Computed values

Task: estimate the r²SCAN+SOC result for the (100) surface of CaPdBN (P4/nmm) (13.1 Å film).
Answer: electron affinity 3.19 eV

Task: estimate the HSE12s result for orthorhombic BaCu2Se2 (001) (21.3 Å thin film).
Answer: electron affinity 1.85 eV

Task: estimate the PBEsol result for Ge substituting for Ga in a sheet of GaAlSe3 (1 in 6) (remark: doubtful).
Answer: electron affinity 4.91 eV

Q: What does HSE06 give for F6 Na1 Rb2 Rh1 (110) (No. 225) (9.0 Å thin film)?
A: The electron affinity is 2.61 eV.

Task: estimate the HSE06 result for Cd1 Pb1 Sn1 Te3 (010) (No. 44) (12.6 Å thin film).
Answer: electron affinity 4.07 eV

Q: What does HSE06 give for Ba5 Sb4 (001) (No. 64) (9.0 Å thin film)?
A: The electron affinity is 1.44 eV.

Task: estimate the HSE06 result for Ba1 Li2 Sb2 Sr1 (11-20) (No. 164) (9.7 Å thin film).
Answer: electron affinity 2.12 eV

Q: What does r²SCAN+rVV10 give for H4 Mg1 Sr1 (010) (No. 36) (13.3 Å thin film)?
A: The electron affinity is 1.89 eV.

Q: What does HSEsol give for a thin (311)-oriented layer of Li2 O1 (around 14 angstroms thick, outermost lithium swapped out for silver)?
A: The electron affinity is 3.09 eV.

Task: estimate the PBEsol result for Ag2 Ge1 Hg1 Se2 Te2 (110) (No. 42) (9.2 Å thin film).
Answer: electron affinity 4.38 eV

Q: What does r²SCAN give for the (001) surface of MgInBr3 (Pnma) (22.7 Å film)?
A: The electron affinity is 3.58 eV.

Experimentally, Be1 O1 (P63mc) has an electron affinity of 1.5 eV.
Task: estimate the r²SCAN result for Be1 O1 (0001) (No. 176) (4.1 Å thin film).
Answer: electron affinity 1.40 eV

In experiments on La2 O3 (P-3m1), the electron affinity is 1.9 eV.
Task: estimate the r²SCAN+D4 result for La2 O3 (0001) (No. 167) (7.7 Å thin film).
Answer: electron affinity 0.62 eV

Q: What does optB88-vdW give for Cl1 Cs3 F2 (11-20) (No. 164) (11.0 Å thin film)?
A: The electron affinity is 1.40 eV.

Q: What does PBEsol give for Cu1 La1 S2 (11-20) (No. 156) (10.1 Å thin film)?
A: The electron affinity is 2.57 eV.

Task: estimate the rMS-RPBEl result for the (11-20) surface of GaAl2B2As5 (R3m) (3.8 Å film).
Answer: electron affinity 4.05 eV